Simulation summary

We ran DFT (LDA) on Janus monolayer Si2SeTe of SnS type with Si–Se in the top sublayer and Si–Te in the bottom sublayer (undisplaced configuration, polar-phase lattice constants) (remark: not checked against measurements; rough, as the gap is nearly or fully closed; the gap closes away from the polar form, so it's sensitive to the k-mesh; the gap closes, so it's sensitive to the k-mesh) and found that its ΔE vs. the polar structure is 69.35 meV per 4-atom cell.

When 2D SnSiTe2 (SnS prototype), top Si+Te, bottom Sn+Te (lowest of a structure search in a 2×2 supercell, clamped to the polar lattice, symmetry P1) is calculated with r2SCAN+rVV10 (remark: not checked against measurements; only roughly relaxed, and may have returned to the polar or another known form), the ΔE vs. the polar structure is 15.00 meV per 4-atom cell, the magnitude of the dipole potential step across it is 0.53 V and the out-of-plane distance Δz between the two surface atomic planes is 2.90 Å.

When an SnS-type monolayer of PbSnS2 (Sn and S above, Pb and S below) (in a form with the polar displacement turned along the zigzag axis, on the polar form's lattice) is calculated with r2SCAN+rVV10 (remark: not checked against measurements), the ΔE vs. the polar structure is 23.56 meV per 4-atom cell.

When a monolayer of GeTe isostructural with SnS (undisplaced configuration, polar-phase lattice constants) is calculated with HSE06 on r2SCAN+rVV10 geometries (remark: not checked against measurements), the ΔE vs. the polar structure is 121.49 meV per 4-atom cell.

We ran DFT-PBEsol on Janus monolayer Si2SSe of SnS type with Si–S in the top sublayer and Si–Se in the bottom sublayer (in a form that is relaxed from a start with the two planes slid opposite ways, and the metals close together between the chalcogens, on the polar form's lattice) (remark: not checked against measurements; the gap closes away from the polar form, so it's sensitive to the k-mesh; the gap closes, so it's sensitive to the k-mesh) and found that its ΔE vs. the polar structure is -922.87 meV per 4-atom cell.

When a SnS-type PbGeSSe monolayer with Ge and Se on top and Pb and S on the bottom (undisplaced configuration, lattice relaxed independently) is calculated with r2SCAN+rVV10 (remark: not checked against measurements), the ΔE vs. the polar structure is 72.26 meV per 4-atom cell.

We ran r2SCAN+rVV10 on a monolayer of SiS isostructural with SnS (in a form with the cell's two metals shifted opposite ways, on the polar form's lattice) (remark: not checked against measurements; the gap closes away from the polar form, so it's sensitive to the k-mesh; the gap closes, so it's sensitive to the k-mesh) and found that its ΔE vs. the polar structure is 357.81 meV per 4-atom cell.

We ran DFT (LDA) on 2D PbGeS2 (SnS prototype), top Ge+S, bottom Pb+S (undisplaced configuration, lattice relaxed independently) (remark: not checked against measurements) and found that its ΔE vs. the polar structure is 77.72 meV per 4-atom cell.